Calculated properties

formula  space group  case  theory  remark  result  measured
Gd3ZrO  Pm-3m  -  r²SCAN  -  maximum atomic magnetic moment μ_max 7.06 μB; Js 0.00 T; abs(P(EF)) 0.00 %; FM stabilisation energy against the most favourable competing order -29 meV per magnetic atom  -
NaBa4CuO4(CO3)2  I-42m  -  HSE06  -  calculated band gap 2.85 eV  -
CePd2Al2  P4/nmm  -  r²SCAN  -  formation energy per atom -0.86 eV per atom  -
GeAs4Se4  P-3m1  -  r2SCAN+rVV10  -  V/N 22.7 Å^3/atom  -
CdIn4Sb4Se  R3m  -  HSE06  -  calculated band gap 0.32 eV  -
BiSc4Te3  I4/mmm  -  PBEsol  -  G-modulus 33 GPa; modulus of elasticity in tension 86 GPa  -
Li2Ta3N5  C2/m  -  PBEsol  -  density 10.64 g/cm³; energy above the lowest-energy combination of other phases 6 meV per atom; electronic DOS g(EF) 0.16 per eV per atom  -
Ba4Zr3TiO12  I4mm  -  r2SCANh  -  calculated band gap 3.97 eV  -
Ta5Ni  C2/m  -  r²SCAN  -  G-modulus 65 GPa; modulus of elasticity in tension 176 GPa  -
NbMoB  Cmcm  -  r²SCAN  -  formation energy per atom -0.56 eV per atom  -
Ir3Sn4  Pnma  -  r²SCAN  -  V/N 19.7 Å^3/atom  -
La3Pd2Tl3  P-62m  -  r2SCAN+rVV10  -  G-modulus 24 GPa; modulus of elasticity in tension 65 GPa  -
AlCr4Se8  F-43m  (100)-oriented surface  RPBE  -  C adsorption energy (RPBE) 4.29 eV  -
Zn2SiO4 phase III  -  -  r²SCAN  -  density 4.27 g/cm³; energy above the lowest-energy combination of other phases 14 meV per atom; cohesive energy Ec 4.96 eV per atom  Zn2SiO4 (willemite, R-3): density 4 g/cm³ (specific gravity)
Zr2GeAsTe2  P-4m2  (001)-oriented surface  r2SCAN+D4  -  surface energy σ 0.15 J m-2  -
GdCo2Ni2B  Cmmm  -  r²SCAN  -  maximum atomic magnetic moment μ_max 7.18 μB; Js 0.73 T; abs(P(EF)) 46 %; FM stabilisation energy against the most favourable competing order -43 meV per magnetic atom  -
Cu3VTe3Se  R3m  (12-32) surface  r²SCAN  may be polar  surface energy σ 0.56 J m-2  -
HfTa3Ga2  Fmm2  (110)-oriented surface  r²SCAN  -  vacuum work function 4.05 eV  -
MnPt7  Fm-3m  -  r2SCAN+rVV10  -  density 19.67 g/cm³; energy above the lowest-energy combination of other phases 1 meV per atom; cohesive energy Ec 6.06 eV per atom; electronic DOS g(EF) 1.13 per eV per atom  -
K2Pd3Te4  Fmmm  -  r2SCAN+rVV10  -  V/N 29.1 Å^3/atom  -
Tl3NbTe4  I-43m  (110) surface  r2SCAN+rVV10  -  ionization potential (IP) 5.08 eV  -
Sr3In2UO9  P2_1/c  -  r²SCAN  -  formation energy per atom -2.84 eV per atom  -
ScTiSe4  P2/m  (001)-oriented surface  optB86b-vdW  -  vacuum work function 6.16 eV  -
RbGaSe3  P2_1/c  -  r2SCAN+rVV10  -  density 4.29 g/cm³; energy above the lowest-energy combination of other phases 29 meV per atom; cohesive energy Ec 3.28 eV per atom  -